Simulation summary

Compound, Space group, System, Method, Remark, Density of states at the Fermi level [states/(eV atom)]
NiAl (nickel monoaluminide), "Pm-3m, cubic", "S randomly substituted for Al, 11.8 per 100 lattice sites, or 24% of the Al sites", GGA-PBEsol, the lattice partly rebuilt itself on relaxing; not fully relaxed, 0.38